Calculated properties

| compound | symmetry | case | method | remark | result | experiment |
|---|---|---|---|---|---|---|
| Li₂Lu₂Y₄N₇ | R3̄m, No. 166 | spin-orbit: if heavy | Ziman's formula (on r2SCAN's electron-phonon coupling, with PBEsol's spin-orbit correction) | - | phonon-limited TCR at 300 K 0.468 % per K | - |
| BeB₂O₄ | P1̄, No. 2 | - | hybrid DFT (HSE06) | - | calculated band gap 9.45 eV | - |
| Er2Mo2O7 | P1 | - | r2SCAN+U | - | shear modulus μ 81 GPa; Young's modulus (Y) 208 GPa | - |
| ScW₂B₄ | Immm, No. 71 | - | DFT (PBEsol) | - | volume per atom 9.8 Å3/atom | - |
| SrMg₂Ga₂N₄ | P4/m, No. 83 | - | DFT (r2SCAN) | - | ρ 4.78 g cm⁻³; formation energy with respect to competing phases -31 meV per atom; cohesion energy 4.17 eV atom⁻¹ | SrMg2Ga2N4 (tetragonal, I4/m): density 4.77 g/cm³ (173 K, calculated from X-ray cell) |
| Ti₄NbC₃N₂ | R3̄m, No. 166 | - | DFT (r2SCAN) | - | calculated band gap 0.00 eV | - |
| Ni₆VO₈ | Fm3̄m, No. 225 | - | r2SCAN+U | - | E_f -1.44 eV atom⁻¹ | - |
| CsIn5(TeO3)4Br8 | P1 | - | an optimally tuned hybrid with spin-orbit coupling | - | calculated band gap 5.80 eV | - |
| Os₂TiAl | Fm3̄m, No. 225 | - | DFT (r2SCAN) | - | calculated band gap 0.00 eV | - |
| KZnGa₃P₄ | P3m1, No. 156 | - | DFT (PBEsol) | - | net magnetization 0.00 μ_B/atom | - |
| CsCdBr₂Cl | P4/mmm, No. 123 | (210) face | DFT (r2SCAN) | - | surface energy 0.20 J/m^2 | - |
| Ag₂Ti₂VO₆(PO₄) | C2, No. 5 | - | r2SCAN+rVV10 | - | ρ 4.81 g cm⁻³; formation energy with respect to competing phases 28 meV per atom; cohesion energy 5.72 eV atom⁻¹ | - |
| CaLuHf2N4 | R-3m | (0001) surface | DFT (r2SCAN) | - | work function 3.34 eV | - |
| KInTe₂ | I4/mcm, No. 140 | - | DFT (r2SCAN) | - | ε_elec from r2SCAN 6.87 | - |
| ScAuSi | F4̄3m, No. 216 | (110) face | DFT (r2SCAN) | - | surface energy 1.00 J/m^2 | - |
| ScAl₅N₅ | P3m1, No. 156 | - | r2SCAN, for the best-conducting or the mean polarisation | above a zero of ε1 at 2.03 eV that is too damped to count | energy of the lowest-lying plasmon mode for the most conducting or the mean polarization 20.86 eV | - |
| LiAl₂PS₂ | I4̄m2, No. 119 | - | a fit to the RPA's screening (on r2SCAN's bands) | - | range-separation parameter 1.21 Å⁻¹ | - |
| KTl₃Cu₄O₄ | C2, No. 5 | - | r2SCAN+U | - | E_f -0.76 eV atom⁻¹ | - |
| ZnTe | - | (110) face | r2SCAN+rVV10 | - | surface energy 0.44 J/m^2 | surface energy 0.56 J/m² ((110) face, fracture energy, fracture experiments) |
| Hf₂Ta₂CN₃ | R3̄m, No. 166 | - | DFT (r2SCAN) | - | shear modulus μ 172 GPa; Young's modulus (Y) 432 GPa | - |
| Rb₄FeCrO₈ | Pmn2₁, No. 31 | - | r2SCAN+U | - | ρ 3.73 g cm⁻³; formation energy with respect to competing phases 30 meV per atom | - |
| Na₄MgFe₃(PO₄)₄ | P1̄, No. 2 | - | r2SCAN+U | - | volume per atom 11.0 Å3/atom | - |
| Gd₅Zn₂As₃O₅ | P3m1, No. 156 | gap: HSE06, wavelength: 248, period: 100, width: 30, height: 150 | an index that was given by hand | with an index that was given by hand | wire-grid polarizer extinction ratio at 248 nm 56.6 dB; wire-grid polarizer transmittance at 248 nm 40 %; real part of the film's complex refractive index at 248 nm 2.81; extinction coefficient k of the film at 248 nm 1.64 | - |
| BeAlAsSe | R3m | temperature: 300, grain: 20 | r2SCAN+rVV10 | - | c-axis phonon thermal conductivity κph at T = 300 K (Boltzmann transport equation, r²SCAN meta-GGA) 45.34 W m⁻¹ K⁻¹ | - |